GGA-PBEsol predicts that Sn$_{2}$As$_{2}$Se$_{5}$ [No. 164] (P$\bar{3}$m1 configuration, 0% heteroatomic pairs) has a density of states within about 0.4 eV of the Fermi level of 0.409 states/eV per atom.